cubic barium zirconate
functional: diffusion Monte Carlo on cohesion (with LDA's fixed nodes, against r2SCAN)
DMC correction to the cohesive energy: 0.06 eV/atom